TiN (Fm-3m), B trapped at a vacancy of N, 6-fold Ti-coordinated B, relative to the defect-free host, chemical potentials of α-rhombohedral B and pure N; PBEsol on rescaled r2SCAN geometries (remark: not checked against measurements); solution energy E_sol excluding zero-point energy 2.79 eV